Task: estimate the r²SCAN with HSE06 band edges result for the point defect Co(Hf) in orthorhombic HfSrO3 (Pnma, no. 62) (in the growth that favours it most).
Answer: formation energy with Fermi level at valence band top (charge -3) 11.40 eV

Q: What does r²SCAN+rVV10 with HSE06 band edges give for the point defect Sr(Ba) in BaTe (P63/mmc, no. 194) (in the growth that favours it most)?
A: The formation energy with Fermi level at valence band top (charge 0) is 0.24 eV.

Task: estimate the r²SCAN with HSE06 band edges result for the point defect Mo(Re) in ReNa3Rb2O6 (C2/m, no. 12) (in the growth that favours it most) (remark: further charges may be stable).
Answer: formation energy with Fermi level at valence band top (charge +1) -0.21 eV, formation energy with Fermi level at valence band top (charge 0) 1.27 eV and formation energy with Fermi level at valence band top (charge -1) 2.89 eV

Q: What does r²SCAN with HSE06 band edges give for the point defect Ni(Hf) in Sr7HfB6O18 (R-3, no. 148) (in the growth that favours it most) (remark: further charges may be stable)?
A: The formation energy with Fermi level at valence band top (charge 0) is 1.23 eV, the formation energy with Fermi level at valence band top (charge -1) is 3.09 eV, the formation energy with Fermi level at valence band top (charge -2) is 5.33 eV, the formation energy with Fermi level at valence band top (charge -3) is 10.81 eV and the formation energy with Fermi level at valence band top (charge -4) is 16.82 eV.

Q: What does r²SCAN with HSE06 band edges give for the point defect Li(Nb) in ilmenite-type NbLiO3 (in the growth that favours it most) (remark: further charges may be stable)?
A: The formation energy with Fermi level at valence band top (charge +4) is 0.53 eV, the formation energy with Fermi level at valence band top (charge +3) is 1.21 eV, the formation energy with Fermi level at valence band top (charge +2) is 2.44 eV, the formation energy with Fermi level at valence band top (charge +1) is 3.86 eV, the formation energy with Fermi level at valence band top (charge 0) is 6.09 eV and the formation energy with Fermi level at valence band top (charge -1) is 8.19 eV.

Q: What does r²SCAN with HSE06 band edges give for Ta on Ti's site in TiO2-II (Pbcn) (in the growth that favours it most) (remark: further charges may be stable)?
A: The formation energy with Fermi level at valence band top (charge +1) is -3.38 eV.

Task: estimate the r²SCAN with HSE06 band edges result for the point defect Ba(i) in K2NiF4-type SnBa2O4 (in the growth that favours it most) (remark: further charges may be stable).
Answer: formation energy with Fermi level at valence band top (charge +2) -1.04 eV, formation energy with Fermi level at valence band top (charge +1) 3.26 eV and formation energy with Fermi level at valence band top (charge 0) 7.61 eV

Q: What does r²SCAN with HSE06 band edges give for the point defect Sr(Nd) in TaNdSr2O6 (P21/c, no. 14) (in the growth that favours it most)?
A: The formation energy with Fermi level at valence band top (charge 0) is 1.07 eV.